{"compound": "Sn2PtS4Se2", "system": "atomically thin sheet, under an in-plane biaxial strain of +1.6%", "method": "r²SCAN", "computed electronic band gap [eV]": 1.8}
{"compound": "hexagonal ordered W0.75Mo0.25Te2", "space_group": "P-6m2, no. 187", "method": "rev-vdW-DF2", "ρ_calc [g/cm3]": 9.001, "mean distance to the closest neighbouring atom [Å]": 2.742, "unit-cell parameter a [Å]": 3.549, "length of lattice vector c [Å]": 28.21, "mean distance between the tellurium site and the 3 closest atoms [Å]": 2.742}